{"formula": "P63/mmc Ti(10-10) on P42/mnm TiO2(100)", "experimental value": "Ti on TiO2: Schottky barrier for electrons = 0.18 eV (oxide or sulphide film on metal contact, Schottky emission I-V-T)", "xc": "r2SCAN+rVV10 with HSE06 band edges", "remark": "this method failed a lab check: a barrier's change between two metals on one substrate", "electron barrier [eV]": 0.477, "hole barrier [eV]": 2.90}
{"formula": "CaTiO₃(001) [Pnma]/CuGaSe₂(110) [I4̄2d] heterojunction", "xc": "r2SCAN+rVV10 with HSE06 band edges", "valence offset (film less substrate) [eV]": -3.14, "conduction offset (film less substrate) [eV]": -0.579}